Calculated properties

## low-cristobalite SiO2 (101) facet carrying trimethylsilyloxy groups at 2.4/nm² and OH at 2.4/nm², surface O atom (bonded to H and Si, and to B of the adsorbate; 3.2 Å below the adsorbate-free surface's top heavy atom) beside intact adsorbed BF3, coverage = 0.61/nm2
PBEsol ΔSCF on r²SCAN+rVV10 geometries results
remark: its lab check passed, but had no case like this; one of several forms of this termination
BE(O 1s) relative to E_vac of the surface prior to adsorption (single-line experimental calibration): 539.51 eV
O 1s relative binding energy (substrate line set to zero): 2.29 eV

## hydroxylated α-Al2O3(0001), with 15.3 bridging OH per nm², surface O atom (bonded to H and 2 Al, and to Ru of the adsorbate; donating 2 H bonds to O; 0.1 Å above the adsorbate-free surface's top heavy atom) beside the adsorbed product of the step Ru(chd)(CO)3 → Ru(chd)(CO)2* + CO (chd = 1,3-cyclohexadiene), coverage 0.73 per nm²
HSE06 ΔSCF on r²SCAN+rVV10 geometries results
remark: its lab check passed, but had no case like this; the product may have lower forms
BE(O 1s) relative to E_vac of the surface prior to adsorption (single-line experimental calibration): 535.54 eV
O 1s relative binding energy (substrate line set to zero): 1.38 eV